{"formula": "NaAlSe2", "sg": "C2/c", "xc": "DFT-HSE06", "calculated minimum direct energy gap [eV]": 3.605}
{"formula": "ZnC4H2O4", "sg": "C2/c", "case": "P replacing C (next to 1 H), x_P = 6.25%", "xc": "DFT-PBEsol", "length of lattice vector a [Å]": 7.090, "b-axis lattice constant [Å]": 6.629, "c lattice constant [Å]": 13.57, "mean dopant–nearest-neighbour distance [Å]": 1.423, "relative variation of the volume per atom [%]": 1.470}
{"formula": "BaMg6Sn2", "sg": "P4/mmm", "case": "Ag replacing Mg (14-fold site), sublattice concentration 1/24", "xc": "DFT-r2SCAN", "substitution energy [eV]": -0.15}
{"formula": "(10-11)-oriented Ti2Pd2Sn surface", "sg": "R-3m", "case": "3.7 Å slab", "xc": "DFT-PBEsol", "E_vac − EF [eV]": 3.66}